Calculated properties

[r2SCAN+D3(BJ)] monoclinic AlGaSe2 (Cm, No. 8): theoretical density = 4.232 g/cm³, average nearest-neighbor distance = 2.436 Å, lattice constant a = 16.73 Å, lattice parameter b = 3.762 Å, c-axis lattice parameter = 9.900 Å, conventional unit cell angle β = 105.8 degrees